Simulation summary

| Formula | Space group | System | Functional | Remark | Result |
|---|---|---|---|---|---|
| beta-diniobium carbide | - | -1% uniaxial strain parallel to [11$\bar{2}$0] | DFT (PBEsol) | - | density of states within about 0.2 eV of the Fermi level 0.438 states/eV per atom; energy relative to the unstrained cell 1.531 meV/atom; uniaxial stress, positive in tension -3.291 GPa |
| AlB$_{3}$As$_{4}$ | R3m | +3% [1$\bar{1}$00] uniaxial strain, lateral dimensions fixed | HSE06 hybrid DFT | - | calculated band gap 0.72 eV |
| MoSr$_{3}$O$_{6}$ | C2/m | at p = 20 GPa | HSE06 hybrid DFT | - | longest distance from O to its first shell of neighbours 1.883 Å; change in volume -12.52 % |
| AlCuLa | P$\bar{6}$m2 | - | r2SCAN meta-GGA | - | density of states within about 0.2 eV of the Fermi level 0.872 states/eV per atom; mean Fermi velocity 3.163 10⁵ m/s |
| C$_{12}$H$_{4}$P$_{2}$Se$_{2}$ | P$\bar{1}$ | at p = 2 GPa | HSE06+D3 | - | lattice constant a 3.791 Å; lattice constant b 8.229 Å; lattice constant c 16.95 Å; density 2.337 g/cm³; mean distance to the nearest neighbour 1.325 Å; shortest distance from C to its first shell of neighbours 1.077 Å |
| Hf5Au3 | P4/mmm | +3% shear strain between [110] and [001] | r2SCAN meta-GGA | - | mean distance to the nearest neighbour 2.894 Å; shortest distance from Hf to its first shell of neighbours 2.879 Å; longest distance from Hf to its first shell of neighbours 3.232 Å |
| metacinnabar (mercury sulfide) | - | -3.6% [111] uniaxial strain, lateral dimensions fixed | Stillinger-Weber (force field) | - | energy relative to the unstrained cell 11.23 meV/atom; uniaxial stress, positive in tension -4.025 GPa |
| PdZrSr$_{2}$O$_{6}$ | Fm$\bar{3}$m | - | OFR2 | doubtful | mean electron effective mass 0.38 m_e |